DFT results

The (110) face of PtAu₄Cu₅ (P4/mmm, #123) (7.9 Å thin film) was studied in DFT-PBEsol (remark: doubtful), where its density of states within about 0.2 eV of the Fermi level equals 0.375 states/eV per atom.
The (010) face of Ti₄CuSi₄ (C2/m, #12) (5.4 Å thin film) was studied in DFT-PBEsol, where its density of states within about 0.2 eV of the Fermi level equals 1.044 states/eV per atom.
Within r²SCAN+D3(BJ)-ATM, the (110) face of Ti₄RuAg (P4/mmm, #123) (8.5 Å thin film) is found to have a density of states within about 0.2 eV of the Fermi level of 0.971 states/eV per atom.
Within DFT (r2SCAN), a (100) thin film of V₃Ga₂ (roughly 10 angstroms thick) is found to have a density of states within about 0.2 eV of the Fermi level of 0.813 states/eV per atom.
The (100) face of Sc₅Bi₄Se (I4/mmm, #139) (8.3 Å thin film) was studied in DFT (r2SCAN), where its density of states within about 0.2 eV of the Fermi level equals 0.452 states/eV per atom.
scandium monosilicide (ScSi) (Pnma, #62) was studied in TASK, where its density of states within about 0.2 eV of the Fermi level equals 0.419 states/eV per atom.
Within vdW-DF2, the (100) face of Ir₃Pt (I4/mmm, #139) (5.8 Å thin film) is found to have a density of states within about 0.2 eV of the Fermi level of 1.370 states/eV per atom.
Zr2Ta2Rh (I4/mmm) was studied in hybrid DFT (HSE06), where its density of states within about 0.2 eV of the Fermi level equals 0.774 states/eV per atom.